Within HSE06-D3//r²SCAN+rVV10, atomic O on hydroxylated m-ZrO₂(001) (7.5 bridging OH/nm²) (θ = 0.93 nm⁻²) (remark: not checked against measurements; a bond of the surface opens) is found to have an adsorption energy (negative if bound) of -2.10 eV and an adsorption energy (against half a free O2 molecule) of 0.61 eV.
Within transition-state theory on optB88-vdW//r²SCAN+rVV10, the reaction Hf(NMe2)4 → C8H23HfN4* + H* (by C-H scission; Hf(NMe2)4 = tetrakis(dimethylamido)hafnium) at a full inhibitor layer of chlorotrimethylsilane (bound by SiMe3Cl → SiC3H9* + Cl*; 2.0 per nm²) on bare (110) face of tungsten (10 Pa gas pressure, 1.48 nm² cell) (remark: not checked against measurements; a product has no bond to the surface, and might desorb; the inhibitors move aside, over an unknown barrier; with estimated vibrations) is found to have a log10 of the reverse rate constant in s⁻¹ (250 °C) of 9.8.
Within RPBE//rev-vdW-DF2, cobalt adlayer on CoSi(100) with mixed Co/Si termination (1.17 nm² surface supercell) (remark: not checked against measurements; lies above a mixture of thinner and denser layers in rev-vdW-DF2; may be far too high, as forms that rebuild the surface were set aside) is found to have a mean formation energy per adsorbate (12.8 per nm², against Co(s)) of 0.48 eV.
C in an interstitial position in rhodium metal in No. 225 (preferred site, C with 6 Rh nearest neighbors, CH₄ as C source and H₂ as by-product) was studied in r²SCAN+rVV10 on rescaled r²SCAN geometries (remark: the same calculation in r2SCAN missed its lab check on heats of solution), where its solution energy (without zero-point energy) equals 2.25 eV and its solution energy (with zero-point energy from r2SCAN) equals 1.68 eV.